Calculated properties

[LAK on r2SCAN geometries] Mg-substituted GaSb (F-43m, Ga-site dopant fraction 6.25%, dopant concentration 1.1×10²¹ cm⁻³), regular array of uncharged dopant atoms, r2SCAN+rVV10-optimized cell of the undoped host, spin-orbit effects omitted (remark: not checked against measurements): band velocity at E_F normalised to the undoped value after correction for band folding by the dopant array = 0.94, unfolded-band spectral weight at k_F = 89 %, Mg-projected weight of the band at E_F = 0.9 %, Fermi-surface band character from the original atom on the dopant site, before substitution = 1.5 %
[TASK on r2SCAN geometries] F-43m ZnSe host with aluminum incorporated at 3.12% of the zinc lattice positions (6.9×10²⁰ cm⁻³), neutral dopants in a periodic supercell, undoped r2SCAN lattice parameters, without SOC (remark: not checked against measurements): band velocity at E_F normalised to the undoped value after correction for band folding by the dopant array = 0.99, unfolded-band spectral weight at k_F = 98 %, Al-projected weight of the band at E_F = 1.9 %, Fermi-surface band character from the original atom on the dopant site, before substitution = 1.5 %
[LAK on r2SCAN geometries] InGaZnO4 (R3m) with B on 6.25% of the Ga sites (7.7×10²⁰ cm⁻³), crystal with Ga and Zn in separate layers, periodic array of neutral dopants, at the undoped r2SCAN lattice, site symmetry m, no spin-orbit coupling (remark: not checked against measurements): CB group velocity divided by that of the pristine host, corrected for supercell folding and taken at the level one electron per impurity atom would reach = 1, spectral weight retained by the unfolded CB at the energy that one electron per dopant would fill it to = 94 %, B-derived fraction of the conduction band (CB) at the nominal Fermi level for one electron per impurity = 0.4 %, contribution of the replaced host atom to the conduction band before doping, at the Fermi level for one electron per dopant = 1.0 %
[TASK on r2SCAN geometries] Al-doped Zn₂SnO₄ (P₄₁₂₂), 12.5% Al_Zn, 3.1×10²¹ cm⁻³, ordered neutral dopants, site CN = 6 (O neighbors), undoped-host lattice (r2SCAN), w/o SOC (remark: not checked against measurements): band velocity at E_F normalised to the undoped value after correction for band folding by the dopant array = 0.95, unfolded-band spectral weight at k_F = 96 %, Al-projected weight of the band at E_F = 0.7 %, Fermi-surface band character from the original atom on the dopant site, before substitution = 1.6 %